Simulation summary

At the DFT-HSE06 level, the (110) surface of Sc8PdCu2 (C2/m) (8.9 Å film) shows a density of states within about 0.2 eV of the Fermi level of 0.831 states/eV per atom.
At the DFT-r2SCAN level, MoBa$_{3}$O$_{6}$ (R-3) shows a shear modulus (Hill average) of 22.03 GPa, a Young's modulus (Hill average) of 60.93 GPa, an elastic constant C11 of 127.8 GPa, an elastic constant C12 of 65.24 GPa, an elastic constant C13 of 70.95 GPa and an elastic constant C33 of 113.5 GPa.
According to BEEF-vdW, V4FeGe3 (I4/mcm) has a density of states within about 0.4 eV of the Fermi level of 0.878 states/eV per atom, a spin polarisation near the Fermi level of -2.12 % and a largest spin moment on one atom of 2.045 μB.
At the DFT-PBEsol level, FeBa$_{2}$O$_{2}$F$_{2}$ (I4/mmm) shows a volume of 16 Å³ per atom.
According to PBEsol+D3, Te substituting for P in Zn2Si2PAs3 (C2) (1 in 4) (remark: doubtful: it includes the strain energy of another functional's geometry) has a substitution energy of 1.7 eV.
According to MACE-MPA-0 (machine-learned potential), Hg$_{3}$AgAu$_{3}$Mg$_{2}$ (Cm) has an energy of formation of -0.2 eV per atom.
At the SOGGA level, V$_{Ni}^{×}$ (next to 8 Ni and 2 Si) in Ni$_{11}$YSi (C2/m) (26-atom cell, from the pure elements) (remark: doubtful: it includes the strain energy of another functional's geometry) shows a defect formation energy of 1.7 eV.
According to DFT-r2SCAN, Si$_{C}$ (next to 3 Mo and 3 Ta) in MoTa$_{3}$C$_{2}$ (P3m1) (1 in 8) has a density of states within about 0.4 eV of the Fermi level of 0.361 states/eV per atom.
According to DFT-HSE06, a ZnCo$_{3}$(110) slab (P4/mmm) (7.1 Å film) has a calculated band gap of 0.0 eV.
At the DFT-r2SCAN level, a Co$_{5}$MnTi$_{4}$(110) slab (P4/mmm) (6.2 Å film) (remark: doubtful) shows a density of states within about 0.2 eV of the Fermi level of 0.729 states/eV per atom, a spin polarisation near the Fermi level of -17.65 % and a largest spin moment on one atom of 3.793 μB.
According to DFT-r2SCAN, Os$_{Fe}$ (next to 8 Fe) in Fe$_{2}$Si (diiron silicide) (P-3m1) (1 in 24) (remark: doubtful) has a substitution energy of 1.0 eV.
At the DFT-HSE06 level, Ag$_{V}$ in scheelite-type lutetium orthovanadate (I4$_{1}$/a) (1 in 4) shows a calculated gap between filled and empty levels of 1.803 eV.